DFT results

| crystal | case | method | remark | result |
|---|---|---|---|---|
| NH₂-functionalized (101) face of α-cristobalite SiO₂ (4.9 groups/nm²) | band of the scissor of NH2 bonded to Si (one mode per cell) at the reacting site after the step N-H* + Hf(NEtMe)4 → N-Hf(NEtMe)3* + HNEtMe, lateral cell size 1.6 nm² | r2SCAN+rVV10 | such values missed their lab check in r2SCAN+rVV10; one of several forms of this termination; the product may have lower forms | harmonic vibrational frequency 1570 1/cm; vibrational wavenumber in the harmonic approximation with hydrogen exchanged for deuterium 1170 1/cm |
| clean Mo(110) | reaction Mo(NtBu)2(NMe2)2 → Mo(NtBu)2(NMe2)* + NMe2* (Mo(NtBu)2(NMe2)2 = bis(tert-butylimido)bis(dimethylamido)molybdenum) at a full inhibitor layer of acetic acid (bound by AcOH → C2H3O* + O* + ½ H2; 3.9 per nm²), A = 1.54 nm², P = 10 Pa | transition-state theory on r2SCAN+rVV10 | not checked against measurements; from a constrained structure, not a true saddle; with estimated vibrations | log10 of the frequency factor for reaction of the adsorbed molecule in s⁻¹ at 250 °C 8.5; log10 of the forward rate constant from the adsorbed state (s⁻¹) at 250 °C -9.3 |
| adsorbed SiH₃Br on W(110) | - | optB88-vdW//rev-vdW-DF2 | the same calculation in rev-vdW-DF2 missed its lab check; some starts fell apart, so it may be short-lived | adsorption energy, with more negative values meaning stronger binding -2.55 eV; ΔEf (vs. SiH₄(g), HBr(g), H₂(g)) -3.31 eV |
| amorphous SiOCN with 11% H (modelled as Si40O40N18C10H14) | one Kr atom | rev-vdW-DF2 on r2SCAN+rVV10 geometries | not checked against measurements; the glass is a bond-switching model | gas permeation barrier, taken as the maximum insertion energy along the easiest path through the glass with respect to the free gas (median of 5 supercells) 1.65 eV; median diffusion barrier over 5 cells (highest point on the lowest-barrier path through the glass, relative to the lowest-energy site) 1.97 eV |
| gas-phase dissociative ionization e⁻ + B(allyl)Me2 → B(allyl)Me⁺ + CH3 + 2 e⁻ | - | CCSD(T)//ωB97X-D3(BJ) | not checked against measurements | thermochemical reaction threshold ΔE(0 K) 10.45 eV |
| amorphous indium-gallium oxide (1:1 In:Ga) | O atom (bonded to 3 In at 2.04 to 2.18 Å), no defects, quench #2 | LAK on r2SCAN geometries | such values missed their lab check; a learned potential made the glass; the sign means little, as η is near 1 | ¹⁷O NMR quadrupolar coupling parameter C_Q -4.73 MHz |
| the gas-phase dissociative electron attachment e⁻ + SbO2Br → SbO2 + Br⁻ | - | r2SCAN-D4//ωB97X-D3(BJ) | not checked against measurements | thermochemical reaction threshold ΔE(0 K) -1.23 eV |
| first transition state in the aqueous cleavage of the Si-H bond of Si(GeH3)(SiH3)(OH)-H (a cluster model of SiGe) by HF | 3 further explicit waters, etchant at 1 mol/L, associative path; at this point: Si-F forms and 2 H transfers | B3LYP-D4/C-PCM | - | silicon–hydrogen separation along the bond to the leaving group 1.480 Å; absolute value of the imaginary frequency 469 1/cm; silicon–fluorine separation along the forming bond 2.054 Å; forming bond–leaving group bond angle 81 deg |